{"compound": "Ba₄Au₂BiP", "space_group": "Pmmm, no. 47", "method": "TASK", "CBM effective mass [m_e]": 0.15}
{"compound": "Mn₅Au", "space_group": "P6̄2m, no. 189", "method": "optB88-vdW", "calculated electronic band gap [eV]": 0.00}